DFT results

* Ti2C (P-3m1, No. 164), (10-10)-oriented surface, 10.5 Å film: AM05 γ_surf 2.8 J m-2
* CrRh2 (Cmcm, No. 63), (010)-oriented surface, 20.5 Å film: DFT (LDA) γ_surf 3.4 J m-2